Calculated properties

At the PW6B95-D3(BJ)//ωB97X-D3(BJ) level, the pre-reaction complex for the gas-phase abstraction reaction RhCl(PF3)2 + H → Rh(PF3)2 + HCl (2S+1 = 2) (remark: not checked against measurements) shows an enthalpy at 298 K relative to the separated reactants of -173.1 kJ/mol.
At the PW6B95-D3(BJ)//ωB97X-D3(BJ) level, the pre-reaction complex of the gas-phase ligand exchange Al(CH<sub>3</sub>)<sub>2</sub>Cl + Al(C<sub>2</sub>H<sub>5</sub>)<sub>3</sub> → Al(C<sub>2</sub>H<sub>5</sub>)(CH<sub>3</sub>)Cl + Al(C<sub>2</sub>H<sub>5</sub>)<sub>2</sub>(CH<sub>3</sub>) (spin-zero state) (remark: not checked against measurements) shows an enthalpy at 298 K relative to the separated reactants of -110.9 kJ/mol.
At the PW6B95-D3(BJ)//ωB97X-D3(BJ) level, the reactant complex of the gas-phase protolysis CuCl + CH3OH → Cu(CH3O) + HCl (singlet) (remark: not checked against measurements) shows an enthalpy at 298 K relative to the separated reactants of -111.3 kJ/mol.
At the r2SCAN-D4//ωB97X-D3(BJ) level, the product complex of the gas-phase reaction CoCp2 + Si(NH2)4 → Co(NHSi(NH2)3)Cp + CpH (doublet; second reactant: a molecular model of an amino group; surface modeled: silicon nitride) (remark: not checked against measurements) shows an enthalpy at 298 K relative to the separated reactants of 66.5 kJ/mol.
At the ωB97M-V//ωB97X-D3(BJ) level, the product complex of the gas-phase reaction Si(OCH3)3(CH2CH2CH3) + Si(OH)(NH2)3 → Si(NH2)3(OSi(OCH3)2(CH2CH2CH3)) + CH3OH (singlet; second reactant: a molecular model of a silanol on nitride; surface modeled: silicon nitride) (remark: not checked against measurements) shows an enthalpy at 298 K relative to the separated reactants of -60.3 kJ/mol.
At the r2SCAN-D4//ωB97X-D3(BJ) level, the reactant complex of the gas-phase reaction Al(CH3CH(CH3)O)(CH3)2 + Si(OCH3)(OSiH3)3 → Al(CH3CH(CH3)O)(CH3O)(CH3) + Si(CH3)(OSiH3)3 (singlet; second reactant: a molecular model of a methoxy group; surface modeled: silica) (remark: not checked against measurements) shows an enthalpy at 298 K relative to the separated reactants of -97.0 kJ/mol.
At the PW6B95-D3(BJ)//ωB97X-D3(BJ) level, the reactant complex of the gas-phase ligand exchange Ta((CH3)3CN)(N(CH3)2)3 + AlH3 → TaH((CH3)3CN)(N(CH3)2)2 + AlH2(N(CH3)2) (spin-zero state) (remark: not checked against measurements) shows an enthalpy at 298 K relative to the separated reactants of -174.7 kJ/mol.
At the r2SCAN-D4//ωB97X-D3(BJ) level, the complex formed between Al(CH<sub>3</sub>)<sub>3</sub> and Si(O)(OSiH<sub>3</sub>)<sub>3</sub> in the gas phase before they react to yield Al(CH<sub>2</sub>)(CH<sub>3</sub>)<sub>2</sub> and Si(OH)(OSiH<sub>3</sub>)<sub>3</sub> (doublet; second reactant: a molecular model of a non-bridging oxygen, which is an Si-O radical; surface modeled: silica) (remark: not checked against measurements) shows an enthalpy at 298 K relative to the separated reactants of -286.8 kJ/mol.
According to r2SCAN-D4//ωB97X-D3(BJ), the reactant complex of the gas-phase ligand exchange Ga(CH3)3 + AlH(CH3)2 → GaH(CH3)2 + Al(CH3)3 (singlet) (remark: not checked against measurements) has an enthalpy at 298 K relative to the separated reactants of -72.8 kJ/mol.
According to PBE0-D3(BJ)//ωB97X-D3(BJ), the reactant complex of the gas-phase reaction MoOF4 + Si(OH)(CH3)(OSiH3)2 → Mo(OSi(CH3)(OSiH3)2)(OH)F4 (singlet; second reactant: a molecular model of a silanol beside a methyl; surface modeled: a low-k organosilicate) (remark: not checked against measurements) has an enthalpy at 298 K relative to the separated reactants of -71.4 kJ/mol.
At the PBE0-D3(BJ)//ωB97X-D3(BJ) level, the reactant complex of the gas-phase reaction Si(CH3)2(N(CH3)2)2 + SiF(OH)(OSiH3)2 → Si(CH3)2(N(CH3)2)(OSiF(OSiH3)2) + HN(CH3)2 (singlet; second reactant: a molecular model of a silanol beside a fluoride; surface modeled: silica) (remark: not checked against measurements) shows an enthalpy at 298 K relative to the separated reactants of -54.1 kJ/mol.
At the r2SCAN-D4//ωB97X-D3(BJ) level, the reactant complex of the gas-phase ligand exchange In(CH3)3 + SiH3N(CH3)2 → In(N(CH3)2)(CH3)2 + SiH3CH3 (singlet) (remark: not checked against measurements) shows an enthalpy at 298 K relative to the separated reactants of -59.2 kJ/mol.
According to ωB97M-V//ωB97X-D3(BJ), a gas-phase ligand-exchange intermediate (reactants TaI<sub>5</sub> + Al(CH<sub>3</sub>)<sub>2</sub>Cl, products TaClI<sub>4</sub> + Al(CH<sub>3</sub>)<sub>2</sub>I) (singlet spin state, old bonds retained alongside the new) (remark: not checked against measurements) has an enthalpy at 298 K relative to the separated reactants of -87.2 kJ/mol.
According to PBE0-D3(BJ)//ωB97X-D3(BJ), the product complex of the gas-phase ligand exchange PtCl2(CO)2 + BH3 → PtHCl(CO)2 + BH2Cl (singlet) (remark: not checked against measurements) has an enthalpy at 298 K relative to the separated reactants of -113.6 kJ/mol.
At the ωB97M-V//ωB97X-D3(BJ) level, the prereaction complex for gas-phase formation of Cu(NH<sub>2</sub>NH) and HI from CuI and N<sub>2</sub>H<sub>4</sub> by protonolysis (spin-zero state) (remark: not checked against measurements) shows an enthalpy at 298 K relative to the separated reactants of -144.1 kJ/mol.
At the PBE0-D3(BJ)//ωB97X-D3(BJ) level, the complex formed between HfI<sub>4</sub> and Si(OCH<sub>3</sub>)(OSiH<sub>3</sub>)<sub>3</sub> in the gas phase before they react to yield Hf(CH<sub>3</sub>O)I<sub>3</sub> and SiI(OSiH<sub>3</sub>)<sub>3</sub> (singlet; second reactant: a molecular model of a methoxy group; surface modeled: silica) (remark: not checked against measurements) shows an enthalpy at 298 K relative to the separated reactants of -91.4 kJ/mol.
At the PW6B95-D3(BJ)//ωB97X-D3(BJ) level, the reactant complex of the gas-phase protolysis WH2Cp2 + CH3OH → WH(CH3O)Cp2 + H2 (spin-zero state) (remark: not checked against measurements) shows an enthalpy at 298 K relative to the separated reactants of -27.7 kJ/mol.
According to ωB97M-V//ωB97X-D3(BJ), the reactant complex of the gas-phase oxidative addition RhCp(CO) + SiH2Cl2 → RhH(SiHCl2)Cp(CO) (spin-zero state) (remark: not checked against measurements) has an enthalpy at 298 K relative to the separated reactants of -83.7 kJ/mol.
According to PW6B95-D3(BJ)//ωB97X-D3(BJ), the product complex of the gas-phase ligand exchange Ir(MeCp)(chd) + Al(CH3)3 → Ir(CH3)(chd) + Al(MeCp)(CH3)2 (singlet; chd: 1,3-cyclohexadiene) (remark: not checked against measurements) has an enthalpy at 298 K relative to the separated reactants of 22.3 kJ/mol.
At the PBE0-D3(BJ)//ωB97X-D3(BJ) level, a reaction intermediate (WOCl<sub>4</sub> + BH<sub>3</sub> → WH(BH<sub>2</sub>O)Cl<sub>4</sub>, addition, gas phase) (singlet spin state, old bonds retained alongside the new) (remark: not checked against measurements) shows an enthalpy at 298 K relative to the separated reactants of -63.6 kJ/mol.
At the r2SCAN-D4//ωB97X-D3(BJ) level, an intermediate of the gas-phase oxidative addition Rh(EtCp) + H2 → RhH2(EtCp) (spin multiplicity 3, containing both old and new bonds) (remark: not checked against measurements) shows an enthalpy at 298 K relative to the separated reactants of -100.4 kJ/mol.
According to PBE0-D3(BJ)//ωB97X-D3(BJ), the reactant complex of the gas-phase oxidative addition Ir(acac) + HCl → IrH(acac)Cl (singlet; acac: acetylacetonate) (remark: not checked against measurements) has an enthalpy at 298 K relative to the separated reactants of -90.7 kJ/mol.
At the ωB97M-V//ωB97X-D3(BJ) level, the complex formed between CH<sub>3</sub>CH<sub>2</sub>SH and Si(O)(OSiH<sub>3</sub>)<sub>3</sub> in the gas phase before they react to yield CH<sub>2</sub>CH<sub>2</sub>SH and Si(OH)(OSiH<sub>3</sub>)<sub>3</sub> (doublet; second reactant: a molecular model of a non-bridging oxygen, which is an Si-O radical; surface modeled: silica) (remark: not checked against measurements) shows an enthalpy at 298 K relative to the separated reactants of -67.4 kJ/mol.
According to PBE0-D3(BJ)//ωB97X-D3(BJ), an intermediate of the gas-phase reaction SiCl(CH3)3 + Si(NH2)4 → Si(CH3)3(NHSi(NH2)3) + HCl (singlet, whose only reacting bonds are the old H-N and the new Si-N; second reactant: a molecular model of an amino group; surface modeled: silicon nitride) (remark: not checked against measurements) has an enthalpy at 298 K relative to the separated reactants of 0.8 kJ/mol.
According to ωB97M-V//ωB97X-D3(BJ), the product complex of the gas-phase ligand exchange Co(CH2CHCH2)(CO)3 + SiH2Cl2 → CoCl(CO)3 + SiH2ClCH2CHCH2 (singlet) (remark: not checked against measurements) has an enthalpy at 298 K relative to the separated reactants of 10.7 kJ/mol.
At the PW6B95-D3(BJ)//ωB97X-D3(BJ) level, the prereactive complex in the gas-phase abstraction reaction of AlH(CH<sub>3</sub>)<sub>2</sub> with NH<sub>2</sub> forming AlH(CH<sub>2</sub>)(CH<sub>3</sub>) and NH<sub>3</sub> (multiplicity: doublet) (remark: not checked against measurements) shows an enthalpy at 298 K relative to the separated reactants of -138.4 kJ/mol.
At the ωB97M-V//ωB97X-D3(BJ) level, the reactant complex of the gas-phase abstraction Ru(cymene)(chd) + H → Ru(cyclo[C(CH(CH3)2)CHCHC(CH2)CHCH])(chd) + H2 (doublet; chd: 1,3-cyclohexadiene, cymene: p-cymene) (remark: not checked against measurements) shows an enthalpy at 298 K relative to the separated reactants of 0.6 kJ/mol.
According to PW6B95-D3(BJ)//ωB97X-D3(BJ), the product complex of the gas-phase ligand exchange Nb((CH3)3CN)(N(CH3)2)3 + Al(CH3)3 → Nb((CH3)3CN)(N(CH3)2)2(CH3) + Al(N(CH3)2)(CH3)2 (spin-zero state) (remark: not checked against measurements) has an enthalpy at 298 K relative to the separated reactants of -154.9 kJ/mol.
At the ωB97M-V//ωB97X-D3(BJ) level, the gas-phase adduct of Co(CO)<sub>2</sub>(NO) with CH<sub>3</sub>OH preceding oxidative addition to form CoH(CH<sub>3</sub>O)(CO)<sub>2</sub>(NO) (spin-zero state) (remark: not checked against measurements; spin-contaminated) shows an enthalpy at 298 K relative to the separated reactants of -61.2 kJ/mol.
At the PW6B95-D3(BJ)//ωB97X-D3(BJ) level, a reaction intermediate (MoOCl<sub>4</sub> + BCl<sub>3</sub> → Mo(BCl<sub>2</sub>O)Cl<sub>5</sub>, addition, gas phase) (singlet spin state, old bonds retained alongside the new) (remark: not checked against measurements) shows an enthalpy at 298 K relative to the separated reactants of 24.5 kJ/mol.
At the ωB97M-V//ωB97X-D3(BJ) level, the reactant complex of the gas-phase ligand exchange Cu(acac)2 + Zn(C2H5)2 → Cu(C2H5)(acac) + Zn(C2H5)(acac) (doublet; acac: acetylacetonate) (remark: not checked against measurements) shows an enthalpy at 298 K relative to the separated reactants of -68.8 kJ/mol.
According to r2SCAN-D4//ωB97X-D3(BJ), the complex formed between SiCl<sub>3</sub>(CH<sub>2</sub>CH<sub>2</sub>CH<sub>3</sub>) and Si(OCH<sub>3</sub>)(OSiH<sub>3</sub>)<sub>3</sub> before they react in the gas phase to yield Si(OSiH<sub>3</sub>)<sub>3</sub>(OSiCl<sub>2</sub>(CH<sub>2</sub>CH<sub>2</sub>CH<sub>3</sub>)) and CH<sub>3</sub>Cl (singlet; second reactant: a molecular model of a methoxy group; surface modeled: silica) (remark: not checked against measurements) has an enthalpy at 298 K relative to the separated reactants of -22.1 kJ/mol.